* nickel (No. 225), isolated [110] nanowire with a diameter of 0.61 nm, made, 7 atoms/cell: PBEsol mean change in bond length on relaxing from the ideal cut -2.0 %, largest distance between nuclei across the wire 4.7 Å
* triniobium aluminide (No. 223), isolated [110] nanowire with a diameter of 0.58 nm, made, Al3Nb8 per period, 11 atoms in total: r²SCAN (remark: partly reconstructed from the ideal cut; magnetic here, unlike the bulk, perhaps spuriously) mean change in bond length on relaxing from the ideal cut -4.3 %, largest distance between nuclei across the wire 4.8 Å
* zirconium trialuminide (No. 139), isolated [100] nanowire with a diameter of 0.47 nm, made, D023, Al3Zr per 4-atom repeat: r²SCAN (remark: magnetic here, unlike the bulk, perhaps spuriously) mean change in bond length on relaxing from the ideal cut -6.0 %, largest distance between nuclei across the wire 2.7 Å
* OsAl (No. 221), isolated [110] nanowire with a diameter of 0.99 nm, made, Al12Os12 per period, 24 atoms in total: r²SCAN (remark: partly reconstructed from the ideal cut) mean change in bond length on relaxing from the ideal cut 0.5 %, largest distance between nuclei across the wire 8.3 Å
* TaC (Fm-3m), free-standing 0.44 nm diameter [100] nanowire, 6 atoms per repeat, as Ta3C3: r²SCAN mean change in bond length on relaxing from the ideal cut -3.6 %, largest distance between nuclei across the wire 3.3 Å
* Al3Ir (No. 194), isolated [2-1-10] nanowire with a diameter of 0.95 nm, made, Al15Ir5 per period, 20 atoms in total: r²SCAN mean change in bond length on relaxing from the ideal cut -1.3 %, largest distance between nuclei across the wire 9.2 Å